Computed values

Formula  Space group  Case  Method  Result
Pt3Ni2Au  P4/mmm  at 2.5 GPa  PBEsol+DMFT  maximum long-time d-shell magnetic moment in the paramagnetic phase 0.353 μB; maximum instantaneous local moment of a d shell 1.060 μB; quasiparticle mass enhancement 1.528
NbIrSn  F-43m  -  PET-OMAD-S (machine-learned potential)  longitudinal wave velocity of the polycrystalline aggregate 4.777 km/s; polycrystalline shear wave velocity 2.305 km/s; Debye temperature from elastic wave velocities 286.1 K